Calculated properties

PBE gives YGa3N4 (space group Pc) a mean distance from the Y site to its 4 nearest neighbours of 2.230 Å.